DFT results

According to DFT (PBEsol), CuFeNiCo (Pmn2₁, #31) (superlattice, 2/2 stacking) has a mean Fe–neighbor distance (12 nearest neighbors) of 2.482 Å.
At the DFT (PBEsol) level, Fe3Co3Pt2 (Pmm2) (1 + 1 superlattice) shows a mean Fe–neighbor distance (12 nearest neighbors) of 2.566 Å.